oxygen vacancy near the a-HfO2/a-In2O3 interface, layer: amorphous In2O3, distance from interface 1: 3.7 Å, bonded atoms: 3 In by HISS (remark: one site in one model; a metastable level in HSE06; the glass itself may hold the carrier; the same calculation in HSE06 missed its lab check) => E(+1/0) − EV, with EV of amorphous In2O3 2.29 eV